Simulation summary

| compound | space group | method | result |
|---|---|---|---|
| MoNi₁₄Cu | No. 123 | DFT (r2SCAN) | smallest nickel–nickel separation d_min 2.46 Å; closest Mo–Ni contact distance 2.49 Å; closest Ni–Cu contact distance 2.49 Å |
| La₃Rh₇Sn₂ | No. 166 | DFT (r2SCAN) | spectral extent of optical hyperbolicity 0.00 eV; average imaginary part of the interband relative permittivity (800–2500 nm) 53 |